DFT results

| Crystal | Symmetry | System | Theory | Remark | Result |
|---|---|---|---|---|---|
| AlN (aluminum nitride) | - | pair made of Ti at the Al position and Sc at the Al position, charge 0, spin 1/2, about Cs symmetry, nucleus: Al with 4 N at 1.88 to 1.91 Å, 2.98 Å from the atom with the most spin, mean of 2 alike | hybrid DFT (HSE06) | the sign means little, as η is near 1 | ²⁷Al CQ 2.65 MHz; asymmetry parameter η 0.93 |
| α-aluminium oxide | R-3c | pair made of Zr at the Al position and La at the Al position, charge +2, spin 1/2, about C1 symmetry, nucleus: Al with 6 O at 1.78 to 2.03 Å, 1.97 Å from the atom with the most spin | PBEsol on HSE06 geometries | - | ²⁷Al CQ 5.32 MHz; N↑ − N↓ in the atom's Voronoi cell -0.005 electrons |